First-principles data

optPBE-vdW gives Hf2PdAu3 in No. 99 an average volume per atom of 18.4 Å3/atom. r2SCAN+D4 predicts that a sheet of AuAlClBr3 in P1 (2 layers) (remark: doubtful) has a valence band maximum below the vacuum level of 6.87 eV. PET-OMat-S+D3(BJ) (machine-learned potential) gives the (100) surface of BaSrSi in Pnma (12.6 Å film) a surface energy σ of 0.60 J m⁻². DFT-r2SCAN gives Ti2MoAu in No. 225 a N(E) within ~0.2 eV of E_F of 0.925 states/eV per atom and a mean magnitude of the group velocity on the Fermi surface of 3.196 10⁵ m/s. DFT-r2SCAN gives a Br_S center (8-fold site) in Rb6HgS4 in No. 186 (1-in-16 replacement) a lattice parameter along the a axis of 10.51 angstrom, a lattice parameter c of 8.020 angstrom, an average distance from the dopant site to its nearest neighbor of 3.332 angstrom and a change in cell volume per atom of 2.096 %. DFT-PBEsol gives a (100)-oriented surface of Hg2ZnS3 in No. 36 (slab thickness = 18.1 Å) a surface energy σ of 0.25 J m⁻². r2SCAN+rVV10 gives ThNiSi in No. 109 an average volume per atom of 19.2 Å3/atom. DFT-r2SCAN predicts that a neutral Ag vacancy (site 2 of 3) in Ag2SnSe3 in Fdd2 (24-atom cell, from the pure elements) has a defect formation energy of 0.78 eV. DFT-r2SCAN predicts that Sc3Si in Pnma has a lattice parameter along the a axis of 7.204 angstrom, a cell parameter along the b axis of 8.483 angstrom, a lattice parameter c of 5.728 angstrom, a density ρ of 3.092 g/cm3, an average nearest-neighbor distance ⟨d_NN⟩ of 2.732 angstrom and a minimum interatomic distance of 2.725 angstrom. DFT-r2SCAN predicts that the (010) surface of KAu3Sn3 in Pmmn (11.5 Å film) has a WF of 4.07 eV. r2SCAN+rVV10 gives a (10-10)-oriented surface of hexagonal palladium monotelluride (slab thickness = 10.8 Å) a WF of 4.94 eV. DFT-r2SCAN predicts that a (100) slab of BaTiNiAs2 (thickness ≈ 12 Å, Hf substituted for the outermost Ti) (remark: doubtful) has a WF of 3.87 eV. DFT-r2SCAN gives Ca2Ir2GaGe in No. 99 a N(E) within ~0.4 eV of E_F of 0.403 states/eV per atom, a G_VRH of 48.69 GPa, a Hill-averaged Young's modulus of 120.2 GPa, an elastic stiffness constant C11 of 177.8 GPa, an elastic stiffness constant C12 of 49.46 GPa and an elastic stiffness constant C13 of 41.06 GPa. DFT-HSE06 predicts that a (110)-oriented surface of B2 GdCu (slab thickness = 12.2 Å) has a WF of 3.10 eV. DFT-HSE06 predicts that a (110)-oriented surface of Au5Cu in No. 123 (slab thickness = 4.0 Å) (remark: doubtful) has a WF of 5.16 eV. DFT-PBEsol predicts that a (001)-oriented surface of AgSnMnTe3 in No. 11 (slab thickness = 9.3 Å) has an average nearest-neighbor distance ⟨d_NN⟩ of 2.797 angstrom, a z_max − z_min of the slab's atomic positions of 7.586 angstrom and a minimum interatomic distance of 2.703 angstrom. GAM predicts that a (010)-oriented surface of K2Li2ThS4 in No. 12 (slab thickness = 6.2 Å) has a conduction band minimum below the vacuum level of 1.80 eV. HISS gives a Co_Sc center in orthorhombic perovskite scandium orthoaluminate (1-in-8 replacement) (remark: doubtful) a calculated widest band gap in the vicinity of the Fermi level of 3.685 eV. HISS gives AISe in No. 166 a N(E) within ~0.4 eV of E_F of 0.052 states/eV per atom. DFT-HSE06 predicts that a Ca_In center in corundum-type diindium trioxide (1-in-16 replacement) (remark: doubtful: it includes the strain energy of another functional's geometry) has a substitutional energy of 0.02 eV. DFT (LDA) predicts that an As_O center in rutile tin(IV) oxide (doped with 3.12% arsenic) has a total magnetic moment per cell of 0.926 μ_B and a largest local spin magnetic moment μ_spin of 0.562 μ_B. DFT-PBEsol gives CaTaPd6 in No. 123 a N(E) within ~0.4 eV of E_F of 0.442 states/eV per atom. MS-B86bl predicts that a (001)-oriented surface of Pd6CuAl2 in No. 69 (slab thickness = 18.2 Å) has a N(E) within ~0.2 eV of E_F of 0.311 states/eV per atom. PBEsol+DMFT predicts that V3TeSe in No. 63 has a maximum long-time d-shell magnetic moment in the paramagnetic phase of 0.270 μ_B, a maximum instantaneous local moment of a d shell of 1.925 μ_B and an effective mass enhancement of 1.305. HISS+SOC gives a (110)-oriented surface of CsBr2 in No. 139 (slab thickness = 3.4 Å) a calculated minimum direct energy gap of 3.769 eV. r2SCAN+SOC predicts that a Ga_Cu^{×} center (4-fold site) in YCu2Ga2 in No. 129 (30-atom cell, μ_i = μ_i(pure element)) (remark: doubtful: it includes the strain energy of another functional's geometry) has a defect formation energy of -0.51 eV. DFT-r2SCAN gives a V_Sb^{×} center (site 2 of 4) in In3Ga4Sb7 in No. 119 (28-atom cell, μ_i = μ_i(pure element)) a defect formation energy of 2.54 eV. PET-OMat-S (machine-learned potential) predicts that a (11-20)-oriented surface of MnFe2Ni in No. 166 (slab thickness = 7.3 Å) has a surface energy σ of 2.49 J m⁻². DFT-r2SCAN predicts that an O_i^{×} center in BaMg2AgIn in No. 107 (45-atom supercell) has a maximum host-atom displacement of 0.145 angstrom. HISS predicts that a (110) film of PtSi (about 8 Å thick, with Ge for the outermost Si) has a calculated bandgap of 0.00 eV. HSE12 predicts that Cu substituting for Co in TiCoNiZn in I-4m2 (1 in 8) has a N(E) within ~0.4 eV of E_F of 0.309 states/eV per atom. DFT-PBEsol predicts that a (001)-oriented surface of lanthanum monoxide in No. 217 (slab thickness = 11.1 Å) has a WF of 2.45 eV.